tetragonal RbKBrI in P4/mmm, no. 123, +3.6% biaxial strain parallel to (001), zero out-of-plane strain by GW (G₀W₀@PBE) → calculated Eg 6.11 eV